Simulation summary

formula & symmetry & system & theory & remark & result \\
\hline
aqueous cleavage of the Ge-N bond of Ge(OH)3-NHGeH3 (a cluster model of germanium oxynitride) by HF & - & 3 additional explicit water molecules, 1 M etchant, associative mechanism & ωB97M-V/C-PCM//B3LYP-D4 & this method missed its lab check & Gibbs energy barrier at 25 °C (largest rise from the reactants or any minimum reached first) 43.4 kJ/mol; log10 of the Eyring rate per bond in s⁻¹ (25 °C, 1 mol/L of etchant) 5.2 \\
isolated Cu adatom on Mo(110) with 25% In in the top layer & - & - & PBEsol & the same calculation in r2SCAN+rVV10 missed its lab check on metal adatoms; the added element's arrangement is assumed & adsorption energy from the free atom (negative if bound) -3.718 eV \\
amorphous WO3 with an OH density of 4.1 nm⁻², as a model of native W oxide & - & reaction MoO2Cl2 → MoO2Cl* + Cl*, 1.46 nm² supercell & optB88-vdW//r2SCAN+rVV10 & r2SCAN+rVV10 missed its lab check on barriers; one patch of a glass that a learned potential made; the saddle may be that of another motion & activation barrier (from the adsorbed state) 0.26 eV; transition-state energy (relative to the separated reactants) -0.50 eV \\
CuAl2 & I4/mcm & free-standing 0.99 nm thick (110) film, 9 atomic layers, both faces Al-terminated and cut 1.35 Å above the next Al layer, with 4.9 H atoms/nm² adsorbed in an ordered layer on the top face & PBEsol on rescaled r2SCAN geometries & not checked against measurements & adsorption energy per H atom (against ½ H2, negative if bound, without zero-point energy) -0.36 eV \\
Sc + Nb system (two neutral atoms in free space) & - & lowest electronic state found, interaction energy divided by the bare nuclear Coulomb repulsion & scalar-relativistic r2SCAN & not checked against measurements & screening function (2 Å apart) -0.000272 \\
the aqueous cleavage of the In-O bond of In(OH)2(H2O)-OIn(OH)2(H2O) (a cluster model of In2O3) by H3PO4 & - & 3 further explicit waters, etchant at 1 mol/L, a path on which the metal first binds the new group & ωB97M-V/SMD//B3LYP-D4 & this method missed its lab check; includes the metal's uptake of water; the metal may hold too few waters; forms with a further bridge, which can be much lower, were left out & Gibbs energy of the fourth transition state relative to the separated reactants (In-O breaks, 25 °C) -70.7 kJ/mol; Gibbs energy of the product complex relative to the separated reactants (25 °C) -72.8 kJ/mol \\
polar orthorhombic (Pca21) HfO2 with Te on 12.5% of the cation sites & - & stress-free, one quasi-random Hf28Te4O64 cell, uniform polarization reversal with oxygen crossing the cation planes, through Pbcm & r2SCAN+rVV10 & not checked against measurements & switching barrier 182.5 meV per formula unit; energy of the reversed state relative to the start, with the dopants left in place -1.1 meV per formula unit; spontaneous polarization (half the charge switched along c) 76.0 μC/cm² \\
Co + Cs system (two neutral atoms in free space) & - & lowest electronic state found, unrestricted calculation & scalar-relativistic LDA & unlike r2SCAN's & net number of unpaired spins (0.4 Å apart) 2; net number of unpaired spins (0.5 Å apart) 2; net number of unpaired spins (0.6 Å apart) 0.00; net number of unpaired spins (1.8 Å apart) 0.00 \\
Ti_W–H_ad complex in free-standing monolayer 2H-WS2 & - & - & rev-vdW-DF2 & - & most stable charge with Fermi level in mid gap -1 e \\
β-Si3N4(0001) with Si-H and NH surface densities of 6.0 and 6.0 nm⁻² & - & reaction aniline → NHPh* + H* (by N-H scission, opening one of the surface's Si-N bonds), 1.50 nm² supercell & r2SCAN+rVV10 & not checked against measurements & reaction energy (from the separated reactants to the adsorbed products) 1.08 eV \\
amorphous oxide with a metal composition of In:Ga:Zn = 1:2:1 & - & O atom (bonded to 1 In, 1 Ga and 2 Zn at 1.91 to 2.27 Å), no defects, quench #3 & LAK on r2SCAN geometries & such values missed their lab check; a learned potential made the glass & quadrupole coupling C_Q of ¹⁷O 3.33 MHz \\
a free-standing (001) film of 6 cation layers cut from monoclinic (P21/c) Hf0.5Zr0.5O2 & - & Hf and Zr in alternate planes, with 2 × (O added as a peroxide) on each face per 27 Å² cell & r2SCAN+rVV10 & not checked against measurements & mean bond length in cation layer 1 (counted from the face with the higher vacuum level) 2.110 Å; mean bond length in cation layer 2 (counted from the face with the higher vacuum level) 2.128 Å; mean bond length in cation layer 3 (counted from the face with the higher vacuum level) 2.131 Å; mean bond length in cation layer 4 (counted from the face with the higher vacuum level) 2.131 Å; mean bond length in cation layer 5 (counted from the face with the higher vacuum level) 2.128 Å; mean bond length in cation layer 6 (counted from the face with the higher vacuum level) 2.111 Å \\
ZrCuSi & Pnma & r2SCAN structure, axes b < a < c & r2SCAN & - & ballistic conductance per area (across the (001) plane) 0.323 ×10¹⁵ S/m²; ballistic conductance per area (across the (100) plane) 0.471 ×10¹⁵ S/m²; ballistic conductance per area (across the (010) plane) 0.344 ×10¹⁵ S/m²; ballistic conductance per area (across the (110) plane) 0.370 ×10¹⁵ S/m²; ballistic conductance per area (across the (101) plane) 0.431 ×10¹⁵ S/m²; ballistic conductance per area (across the (011) plane) 0.345 ×10¹⁵ S/m² \\
amorphous SiO2 with 4.1 OH/nm² & - & band of the bend of SiH bonded to two Cl and O (mixed with the skeletal bend at SiH bonded to two Cl and O; the higher in wavenumber of 2 such; one mode per cell) at the reacting site after the step O-H* + SiHCl3 → O-SiHCl2* + HCl, cell area 1.5 nm² & PBEsol & such values missed their lab check in r2SCAN+rVV10; one small patch, and a learned potential made the glass; the product may have lower forms & harmonic wavenumber 805 cm-1 \\
underdense amorphous InGaZnO4 of density 4.75 g/cm³ & - & O atom (bonded to 3 In; 3.36 Å from the defect) at an O vacancy holding two H (charge +2; as one H on metal and a hydroxyl; the missing O was bonded to 1 In and 3 Zn; nearest metals Zn at 1.9 Å, In at 1.9 Å, Zn at 2.0 Å, Zn at 3.1 Å and Zn at 3.2 Å) & r2SCAN & such values missed their lab check; a learned potential made the glass & quadrupole coupling C_Q of ¹⁷O 5.62 MHz; field-gradient asymmetry η 0.37 \\
HfO2 glass & - & one N2 molecule & r2SCAN+rVV10 & not checked against measurements; a learned potential made the glass; for the intact gas, which may also react with the glass; in some cells the gas reacts beyond the saddle, or a lower path may be missing, or the gas is partly an ion, which semilocal DFT favours, or the gas only turns or shifts at the saddle & barrier to permeation (highest point of the easiest path through the glass, relative to the free gas, median over 5 cells) 4.73 eV; barrier to permeation with zero-point energy (highest point of the easiest path through the glass, relative to the free gas, median over 5 cells) 4.81 eV; barrier to diffusion (highest point of the easiest path through the glass, relative to the lowest site, median over 5 cells) 3.53 eV; barrier to diffusion with zero-point energy (highest point of the easiest path through the glass, relative to the lowest site, median over 5 cells) 3.54 eV \\
initially bare Si0.5Ge0.5(100), with buckled dimers (p(2×2)), after adsorbing 9.8 F per nm² & - & reaction 1/2 F2(g) → F(surface), 1.23 nm² surface cell & (RPA+rSE)@PBEsol//r2SCAN+rVV10 & r2SCAN+rVV10 missed its lab check on metals; a rebuilt layer, which a real surface needn't reach; one random arrangement of the alloy & mean reaction energy (from zero up to this coverage) -4.44 eV \\
HCl/hydroxylated anatase TiO2(001), terminal OH density 4.7 nm⁻² & - & molecular adsorption, coverage 0.78 nm⁻² & RPBE-D3//r2SCAN+rVV10 & not checked against measurements; the real surface's reconstruction is left out & adsorption energy (negative if bound) -0.47 eV \\
dimerized Si(100) (2×1) with a monolayer of H, one on each dimer atom & - & Si atom (in C4H13N2Si; bonded to H and 2 N, and to Si of the surface) of the adsorbed product of the step Si-H* + SiH(NMe2)3 → Si-SiH(NMe2)2* + HNMe2, adsorbed at a surface density of 0.85 × 10¹⁴ per cm² & PBEsol ΔSCF on r2SCAN+rVV10 geometries & its lab check passed, but had no case like this; the product may have lower forms & core-level Si 2p3/2 binding energy (from the vacuum level of the adsorbate-free surface, calibrated to one measured line) 104.94 eV; core-level Si 2p3/2 binding-energy shift (relative to the substrate's own line) 0.95 eV \\
disordered RuO2 layer on Ru(0001), with 3.8 OH per nm² (a model of ruthenium's native oxide) & - & reaction [C2H3O2]* + HfCl4 → Cl* + [C2H3O2]HfCl3* at a full inhibitor layer of acetic acid (bound by AcOH + OH* → C2H3O2* + H2O; 3.8 per nm²), 1.57 nm² supercell & rev-vdW-DF2//r2SCAN+rVV10 & not checked against measurements; from a constrained structure, not a true saddle; its electronic state is in doubt; one patch of a glass that a learned potential made & transition-state energy (relative to the separated reactants) 0.32 eV; activation barrier (from the adsorbed state) 1.92 eV \\
W + Pt system (two neutral atoms in free space) & - & most stable electronic state found & scalar-relativistic r2SCAN & - & energy of the next electron configuration found above the lowest (1 Å apart) 0.01 eV; energy of the next electron configuration found above the lowest (1.1 Å apart) 0.06 eV; energy of the next electron configuration found above the lowest (1.2 Å apart) 0.49 eV; energy of the next electron configuration found above the lowest (1.3 Å apart) 0.49 eV; energy of the next electron configuration found above the lowest (1.4 Å apart) 0.08 eV; energy of the next electron configuration found above the lowest (1.5 Å apart) 0.27 eV \\
Si-O cleavage by aqueous HF/CH3COOH in a Si(OH)3-OSiH3 cluster representing SiO2 & - & with 3 extra water molecules treated explicitly, 1 mol L⁻¹ preassembled etchant, via an associative pathway & LC-ωPBE-D3(BJ)/SMD//B3LYP-D4 & this method missed its lab check; the change with temperature is unreliable & log10 of the Eyring rate per bond in s⁻¹ (80 °C, 1 mol/L of preassociated etchant) 3.9 \\
4H-CSi & P6_3mc, #186 & Sn on the C site (Sn_{C}), 4H phase, 1×10^20 cm^-3 neutral defects on hexagonal C sites, average over crystal directions & PBEsol (partly with r2SCAN force constants) + T-matrix and Boltzmann transport & the same calculation in r2SCAN missed its lab check; from a small supercell, whose images affect the defect strongly & lattice thermal conductivity at 300 K (free paths limited by boundaries to 20 nm) 23.4 W/(m K); lattice thermal conductivity at 300 K (free paths limited by boundaries to 100 nm) 47.4 W/(m K); lattice thermal conductivity at 300 K (free paths limited by boundaries to 1000 nm) 74.7 W/(m K) \\
holes self-trapped as a peroxide in the +2 charge state in amorphous indium gallium oxide (In:Ga atomic ratio 1:2) & - & Fermi level at the conduction band minimum, against the perfect film & HSE06 & a learned potential made the glass; not checked against measurements, and a related check on crystals missed & standard deviation over sites at the top of the valence band of the formation energy (charge +2) 0.40 eV \\